Calculations on neutral interstitial lithium (Li(i)) in rutile GeO2 (24-atom host supercell, O-rich regime) with r2SCAN meta-GGA (remark: doubtful: it includes the strain energy of another functional's geometry) yield a ΔE_f of 0.77 eV.

Calculations on a neutral tantalum-on-indium antisite defect (Ta(In)) in tetragonal lithium indium tantalum nitride (LiInTa2N4) in I-4m2 (supercell of 32 atoms) with DFT (PBEsol) yield an average outward displacement of the defect's nearest neighbors of -0.036 Å and a maximum atomic displacement in the host lattice of 0.112 Å.

With DFT (PBEsol), we obtain for trigonal Si5GeC6 in P31m a formation enthalpy of -0.17 eV per atom.

With DFT (PBE), we obtain for lead at the titanium position (Pb(Ti)) in a sheet of titanium chloride (TiCl3) (1 out of 8) a calculated largest E_g near the Fermi energy of 1.689 eV and a calculated HOMO-LUMO energy gap ΔE_HL of 0.062 eV.

Calculations on a (010)-oriented orthorhombic Nb-W-Mo compound Nb2WMo2 surface in Fmm2 (t_film = 4.6 Å) with DFT (PBE) yield a mean NN distance of 2.610 Å, a film thickness t from the outermost nuclear positions of 2.370 Å and a separation of the closest pair of atoms of 2.477 Å.

Calculations on the (010) facet of orthorhombic iron cobalt boride (FeCoB) in Ima2 (t_film = 7.5 Å) with DFT (PBEsol) yield a mean NN distance of 2.020 Å, a film thickness t from the outermost nuclear positions of 6.476 Å and a separation of the closest pair of atoms of 1.844 Å.

With DFT (PBEsol), we obtain for a (110)-oriented orthorhombic ordered CuIn0.5Al1.5 surface in Fmm2 (t_film = 6.5 Å) a mean NN distance of 2.537 Å, a film thickness t from the outermost nuclear positions of 5.225 Å and a separation of the closest pair of atoms of 2.451 Å.

With PET-MAD-S 1.6+D3(BJ) (machine-learned potential), we obtain for cubic ordered CaSe0.25S0.75 in Pm-3m an average volume per atom of 23.5 Å³ per atom.

Calculations on InBiSc2Te6 in Pm with DFT-LDA (remark: doubtful: it includes the strain energy of another functional's geometry) yield a formation enthalpy of -0.69 eV per atom.

With DFT (PBEsol), we obtain for the (100) facet of orthorhombic potassium gold sulfide (KAuS) in Cmcm (t_film = 15.7 Å) an ionization potential (IP) of 4.39 eV.

With DFT (PBEsol), we obtain for a neutral silicon-on-lead antisite defect (Si(Pb)) (next to 1 Si) in a sheet of Pb3SiC2 (supercell of 24 atoms) (remark: doubtful) an E_vac − E_F of 4.63 eV.

Calculations on the (110) facet of cubic vanadium hafnium silicide (V2HfSi) in Fm-3m (t_film = 6.5 Å) with DFT (PBE) (remark: doubtful: it includes the strain energy of another functional's geometry) yield a surface energy of 1.97 J m⁻².